Simulation summary

low-density a-InGaZnO<sub>4</sub> (ρ = 5.53 g/cm³), In atom (bonded to 6 O at 2.11 to 2.34 Å), defect-free, quenched sample 5; HSE06 on r2SCAN geometries (remark: such values missed their lab check, which had only other elements; a learned potential made the glass); ¹¹⁵In quadrupolar coupling constant C_Q: 182 MHz